{"compound": "Zr3C2Si", "space_group": "P63/mmc", "method": "WC", "volume per atom [A^3/atom]": 15}
{"compound": "In3As2Sb", "space_group": "P63mc", "method": "GGA-PBEsol", "volume per atom [A^3/atom]": 30}